Crystal	Space group	System	Method	Remark	Result
hydroxylated (101) face of α-cristobalite SiO2 with 4.9 OH nm⁻² present as single silanols	-	band of the bend of OH bonded to Si (the 3rd highest in wavenumber of 3 such; one mode per cell) at the reacting site before the step Ge-O-H* + Hf(NMe2)4 → Ge-O-Hf(NMe2)3* + HNMe2 (earlier: GeCl4 binds at O-H and loses Cl as HCl, then H2O replaces the grafted group's Cl with OH, releasing HCl (three times)), 1.6 nm² cell	rev-vdW-DF2	such values missed their lab check in r2SCAN+rVV10	harmonic normal-mode frequency 945 1/cm
amorphous InGaZnO4 with 6.9 OH per nm²	-	band of the O-H stretch of OH bonded to Ga and In (one mode per cell) at the reacting site before the step O-H* + ZnEt2 → O-ZnEt* + C2H6, 1.2 nm² cell	rev-vdW-DF2	such values missed their lab check in r2SCAN+rVV10; one small patch, and a learned potential made the glass	harmonic normal-mode frequency 3668 1/cm
MgO	Fm-3m	N_O, charge +4, Cs symmetry, local vibrational mode: the highest of 4	DFT (r2SCAN)	its lab check passed, but had no case like this	mode frequency (harmonic) 980 1/cm; localised-mode wavenumber in the harmonic approximation for ¹⁵N rather than ¹⁴N on the defect's N site 961 1/cm
clean W(110) surface	-	band of the skeletal bend at C bonded to three C and Ru (mixed with the rock of CH3 bonded to C; the highest in wavenumber of 3 such; one mode per cell) at the reacting site after the step Ru(dmbd)(CO)3 → Ru(dmbd)(CO)2* + CO* (dmbd = 2,3-dimethylbutadiene), 1.1 nm² cell	DFT (PBEsol)	such values missed their lab check in r2SCAN+rVV10; the product may have lower forms	harmonic normal-mode frequency 581 1/cm
hafnon (HfSiO4)	-	(Ti_Hf–B_Si) defect complex, charge -1, C2v symmetry, local vibrational mode: the 3rd highest of 4, in a phonon gap	DFT (r2SCAN)	its lab check passed, but had no case like this	mode frequency (harmonic) 783 1/cm; harmonic vibrational frequency with the defect's ¹¹B replaced by ¹⁰B 807 1/cm
p(2×2) buckled-dimer reconstruction of clean Si(100)	-	band of the bend of CH bonded to two C and Hf (mixed with the C-C stretch of CH bonded to two C and Hf; the 4th highest in wavenumber of 6 such; 2 modes per cell) at the reacting site after the step HfCp(NMe2)3 → Hf(C5H5)(NMe2)2* + NMe2*, 1.2 nm² cell	DFT (PBEsol)	the product may have lower forms	ω_harm (intensity-weighted mean) 1004 1/cm
(110) face of zinc-blende ZnS covered with one H2S per outermost zinc atom, with one in three molecules dissociated into SH and H	-	loss peak (mostly the S-H stretch of hydrogen-bonded SH2 bonded to Zn; the higher in wavenumber of 2 such) in the infrared difference spectrum (after less before, reacting groups only, field normal to the surface, 20 cm-1 line width) of the step S-H* + MoO2Cl2 → S-MoO2Cl* + HCl, 1.2 nm² cell	r2SCAN+rVV10	the product may have lower forms	harmonic normal-mode frequency 2246 1/cm
bixbyite Y2O3	-	(Vac_Y–N_O) defect complex, charge +1, C1 symmetry, further mode above the host's phonon bands: the 2nd highest of 2 calculated, largest on an O with 3 Y as neighbours	DFT (r2SCAN)	the defect has a further local mode, which wasn't calculated	mode frequency (harmonic) 648 1/cm
hydroxylated m-HfO2(-111) with 2.3 terminal and 2.3 bridging OH groups per nm²	-	band of the bend of OH bonded to two Hf (the 2nd highest in wavenumber of 5 such; one mode per cell) at the reacting site after the step O-H* + TiCl4 → O-TiCl3* + HCl, 1.3 nm² cell	DFT (PBEsol)	such values missed their lab check in r2SCAN+rVV10; the product may have lower forms	harmonic normal-mode frequency 1103 1/cm
bare Mo(110)	-	gain peak (mostly the antisymmetric C-H stretch of CH3 bonded to Si) in the infrared difference spectrum (after less before, reacting groups only, field normal to the surface, 20 cm-1 line width) of the step SiMe3(NMe2) → SiMe3* + NMe2*, 1.1 nm² cell	r2SCAN+rVV10	such values missed their lab check in r2SCAN+rVV10; the product may have lower forms	harmonic normal-mode frequency 3079 1/cm
wurtzite GaN	-	(In_Ga–B_Ga) defect complex, charge 0, C1 symmetry, local vibrational mode: the highest of 7 found about its light atoms	RPBE at r2SCAN's lattice	the defect has a further local mode, which wasn't calculated; may lie within the host's longitudinal optical band	mode frequency (harmonic) 785 1/cm
clean Ru(0001) surface	-	band of the antisymmetric N-H stretch of NH2 bonded to two Ru (2 modes per cell) at the reacting site after the step N2H4 → NH2* + NH2* (N2H4 dissociates at its N-N bond), 1.0 nm² cell	rev-vdW-DF2	such values missed their lab check in r2SCAN+rVV10; the product may have lower forms	ω_harm (intensity-weighted mean) 3386 1/cm
(0001)-oriented β-Si3N4 with 6.0 NH2 and 6.0 NH surface species per nm²	-	band of the wag of NH2 bonded to Mo (one mode per cell) at the reacting site after the step N-MoCl4* + NH3 → N-MoCl3(NH2)* + HCl (earlier: MoCl5 binds at N-H and loses Cl as HCl; one surface proton had also moved), 1.5 nm² cell	DFT (PBEsol)	such values missed their lab check in r2SCAN+rVV10; the product may have lower forms; less sure, as it couples to atoms that were held	harmonic normal-mode frequency 503 1/cm
4H-SiC	-	S_Si, 4H polytype, charge 0, Cs symmetry, local vibrational mode: the 4th highest of 4 found about its light atoms, mostly of atoms other than the defect's S, in a phonon gap	DFT (r2SCAN)	its lab check passed, but had no case like this	mode frequency (harmonic) 693 1/cm
h-BN	P63/mmc	C on B's site next to a vacancy of B, at the measured lattice, charge -2, C1 symmetry, local vibrational mode: the only one, mainly a stretch of N-C	DFT (PBEsol)	-	mode frequency (harmonic) 1618 1/cm
rutile GeO2	P42/mnm	(Si_Ge–F_O) defect complex, charge +1, C2v symmetry, local vibrational mode: the 2nd highest of 2, in a phonon gap	RPBE at r2SCAN's lattice	its lab check passed, but had no case like this; may lie within the host's longitudinal optical band	mode frequency (harmonic) 479 1/cm
bare bixbyite In2O3(111)	-	band of the antisymmetric In-O stretch of O bonded to Hf and three In (mixed with the In-O stretch of O bonded to Hf and two In; one mode per cell) at the reacting site after the step HfCl4 → HfCl3* + Cl*, 1.8 nm² cell	rev-vdW-DF2	such values missed their lab check in r2SCAN+rVV10; the product may have lower forms; less sure, as it couples to atoms that were held	harmonic normal-mode frequency 450 1/cm
hydroxylated monoclinic ZrO2(-111), with 4.5 bridging OH per nm²	-	band of the bend of OH bonded to Hf and two Zr (the higher in wavenumber of 2 such; one mode per cell) at the reacting site after the step O-HfCl3* + H2O → O-HfCl2(OH)* + HCl (earlier: HfCl4 binds at O-H and loses Cl as HCl), 1.3 nm² cell	r2SCAN+rVV10	such values missed their lab check in r2SCAN+rVV10; the product may have lower forms	harmonic normal-mode frequency 874 1/cm; harmonic wavenumber after deuteration (H → D) 650 1/cm
hydrogen-terminated diamond (111) surface with one H on each surface C	-	band of the bend of CH bonded to three C (mixed with the motion of the slab's own bonds; 8 modes per cell) at the reacting site after the step C-H* + Hf(NMe2)4 → C-Hf(NMe2)3* + HNMe2, 0.9 nm² cell	DFT (PBEsol)	the product may have lower forms	ω_harm (intensity-weighted mean) 1205 1/cm
amorphous Al2O3 with 7.2 OH per nm²	-	band of the Al-O stretch of OH bonded to Al (one mode per cell) at the reacting site after the step O-H* + HfCl4 → O-HfCl3* + HCl, 1.1 nm² cell	DFT (PBEsol)	such values missed their lab check in r2SCAN+rVV10; one small patch, and a learned potential made the glass; other bonds also changed, which the equation doesn't show; the product may have lower forms	harmonic normal-mode frequency 870 1/cm
diamond-cubic Ge	Fd-3m	B on Ge's site next to N on Ge's site, at the measured lattice, charge 0, C3v symmetry, local vibrational mode: the 2nd highest of 3, 2-fold degenerate	hybrid DFT (HSE06)	-	harmonic frequency calculated in the 64-atom host supercell with one k-point 576 1/cm
clean Ir(111) surface	-	band of the bend of IrH bonded to 9 Ir (the higher in wavenumber of 2 such; one mode per cell) at the reacting site before the step Me* + H* → CH4 (earlier: CH4 dissociates at a bond to H), 1.0 nm² cell	DFT (PBEsol)	such values missed their lab check in r2SCAN+rVV10	harmonic normal-mode frequency 419 1/cm
Si0.5Ge0.5(100), with OH on each dimer's Si and H on its Ge, on alternate sides of the row	-	band of the O-H stretch of OH bonded to Si (3 modes per cell) at the reacting site before the step O-H* + SiMe3(NMe2) → O-SiMe3* + HNMe2, 1.2 nm² cell	r2SCAN+rVV10	one random arrangement of the alloy	ω_harm (intensity-weighted mean) 3800 1/cm; Morse estimate of the anharmonic vibrational wave number 3611 1/cm; harmonic wavenumber after deuteration (H → D) 2767 1/cm
HfZrO4	Pc	(Ta_Hf–C_O) defect complex, polar orthorhombic phase, Hf and Zr in alternate (001) planes, charge +3, at a 3-fold site of O, C1 symmetry, local vibrational mode: the only one	HSE06 at r2SCAN's lattice	its lab check passed, but had no case like this	mode frequency (harmonic) 999 1/cm
hydroxylated h-La2O3(0001) (10.0 OH nm⁻²)	-	band of the O-H stretch of weakly hydrogen-bonded OH bonded to three La (the higher in wavenumber of 2 such; 2 modes per cell) at the reacting site before the step O-H* + MoO2Cl2 → O-MoO2Cl* + HCl, 1.2 nm² cell	r2SCAN+rVV10	such values missed their lab check in r2SCAN+rVV10; one of several forms of this termination	ω_harm (intensity-weighted mean) 3781 1/cm; harmonic wavenumber after deuteration (H → D) 2752 1/cm